{"formula": "Ti2BN(111) slab", "sg": "Cmcm", "xc": "r²SCAN", "surface energy [J/m²]": 2.13}
{"formula": "ScPdGa intermetallic", "sg": "Pnma", "xc": "phonons alone in r2SCAN, at 300 K", "mean free path of electrons at 300 K in r2SCAN, with any correction for spin-orbit coupling [nm]": 4.0, "phonon-limited resistivity at 300 K [μΩ cm]": 39.01}
{"formula": "Sc2BiTe (scandium bismuth telluride)", "sg": "Pbcm", "case": "(230) surface plane", "xc": "r²SCAN", "work function [eV]": 3.78}
{"formula": "Ti4BeN2 (titanium beryllium nitride)", "sg": "Cmcm", "xc": "r²SCAN", "phonon-limited resistivity at 300 K [μΩ cm]": 32.3}
{"formula": "Ag2SnTe2S", "sg": "Cmc2_1", "xc": "G0W0 with spin-orbit coupling", "computed band gap [eV]": 0.44}
{"formula": "Mg2HgTe3 (magnesium mercury telluride)", "sg": "Cc", "xc": "HSEsol, of the electrons alone, at long wavelengths", "birefringence": 0.027, "refractive index": 2.530}
{"formula": "SnS2", "sg": "Fd-3m", "xc": "r²SCAN", "shear modulus [GPa]": 30, "Young's modulus [GPa]": 73}
{"formula": "Zn4TeSe3", "sg": "R3m", "xc": "HSEsol", "remark": "without LO-TO splitting", "highest zone-center phonon [cm⁻¹]": 242}
{"formula": "Mg4Ni intermetallic", "sg": "I4/m", "xc": "r2SCAN+rVV10, from the optical spectrum", "plasma energy of the free electrons [eV]": 5.17}
{"formula": "ScTa4C4 (scandium tantalum carbide)", "sg": "C2/m", "xc": "r²SCAN", "volume [Å³ per atom]": 12.3}
{"formula": "HfTiN2 (hafnium titanium nitride)", "sg": "P4/mmm", "case": "(110) surface plane", "xc": "r²SCAN", "surface energy [J/m²]": 1.56}
{"formula": "Zn3TeSe2", "sg": "Cc", "case": "temperature: 900, bands: hse06, carriers: holes, doping: 19", "xc": "strained cells' stresses (r2SCAN)", "longitudinal modulus, as AMSET was given it [GPa]": 97}
{"formula": "Ni2Si(P2O7)2", "sg": "C2/c", "xc": "r2SCAN+U", "largest atomic moment [μB]": 1.73, "magnetisation [T]": 0.00, "lead of parallel spins over the best other order [meV per magnetic atom]": -1}
{"formula": "CuBeGaSe3 (copper beryllium gallium selenide)", "sg": "I-42d", "case": "temperature: 300", "xc": "r²SCAN", "lattice thermal conductivity in its best direction at 300 K by the Boltzmann equation in r2SCAN [W/(m K)]": 9.70, "mean lattice thermal conductivity with one isotope of each element at 300 K by the Boltzmann equation in r2SCAN [W/(m K)]": 9.05, "share of the heat-carrying phonons' scattering that is by four-phonon collisions at 300 K by the Boltzmann equation in r2SCAN [%]": 9.3, "free path beyond which half of the heat is carried at 300 K by the Boltzmann equation in r2SCAN [nm]": 216.6, "lattice thermal conductivity along a at 300 K by the Boltzmann equation in r2SCAN [W/(m K)]": 9.70, "lattice thermal conductivity along b at 300 K by the Boltzmann equation in r2SCAN [W/(m K)]": 9.70}
{"formula": "ScHf3 intermetallic", "sg": "Pm-3m", "xc": "r2SCAN, from the Fermi surface", "mean plasma frequency [eV]": 4.25}
{"formula": "CeTh3O8 (cerium thorium oxide)", "sg": "R-3m", "xc": "r²SCAN", "bulk modulus [GPa]": 197}
{"formula": "Tb2Os2Al", "sg": "Immm", "xc": "r²SCAN", "remark": "4f levels left out", "computed band gap [eV]": 0.00}
{"formula": "AgAuO2 (silver gold oxide)", "sg": "P2_1/c", "xc": "DD-r2SCANH with spin-orbit coupling", "excess of the least direct gap over the band gap by DD-r2SCANH [eV]": 0.28}
{"formula": "Y2Fe2Si2C", "sg": "C2/m", "xc": "PBEsol", "volume [Å³ per atom]": 14.9}
{"formula": "MgInGaTe4", "sg": "I-4", "xc": "MPB, on r2SCAN+rVV10 with the gap of HSE06", "least pitch of two waveguides at 1550 nm [nm]": 1322}
{"formula": "Na6CaBr8 (sodium calcium bromide)", "sg": "Fm-3m", "case": "(311) surface plane", "xc": "r²SCAN", "surface energy [J/m²]": 0.28}
{"formula": "YZr2Sn intermetallic", "sg": "Fm-3m", "xc": "r2SCAN+rVV10", "formation energy [eV per atom]": -0.14}
{"formula": "LiCuO (lithium copper oxide)", "sg": "I4/mmm", "xc": "r2SCAN+U", "magnetic moment [μB per atom]": 0.00}
{"formula": "Re17Fe12 intermetallic", "sg": "I-43m", "xc": "r²SCAN", "volume [Å³ per atom]": 13.4}
{"formula": "IrTe2", "sg": "P-3m1", "xc": "optB86b-vdW", "density [g/cm³]": 10.10, "energy above competing phases [meV/atom]": 25, "states at Fermi level [per eV per atom]": 0.61, "observed": "density 10.3 g/cm³ (X-ray density)"}
{"formula": "Bi2O2(BO3)", "sg": "Cmc21", "xc": "r²SCAN", "volume [Å³ per atom]": 12.8}
{"formula": "RbNa2TaO4 (rubidium sodium tantalum oxide)", "sg": "I-42m", "xc": "r²SCAN", "density [g/cm³]": 4.66, "energy above competing phases [meV/atom]": 35, "cohesive energy [eV/atom]": 5.23}
{"formula": "In4SbAs3", "sg": "P-43m", "xc": "r2SCAN+rVV10", "width of the hyperbolic range of photon energy [eV]": 0.00, "chroma C*": 3, "lightness L*": 68, "redness a*": 1, "yellowness b*": 2, "share of sunlight that a flat surface absorbs [%]": 63}
{"formula": "Sn3Te (tin telluride)", "sg": "P4/mmm", "case": "(110) surface plane", "xc": "r2SCAN+rVV10", "surface energy [J/m²]": 0.44}
{"formula": "Ag2HgSiSe2S2(100) slab", "sg": "C2", "xc": "r2SCAN+rVV10", "surface energy [J/m²]": 0.40}
{"formula": "SrLaSi4 (strontium lanthanum silicide)", "sg": "I-4m2", "xc": "r²SCAN", "phonon-limited resistivity at 300 K [μΩ cm]": 28.1}
{"formula": "HoAu3Al7", "sg": "R-3c", "case": "(01-12) surface", "xc": "PBEsol", "surface energy [J/m²]": 1.45}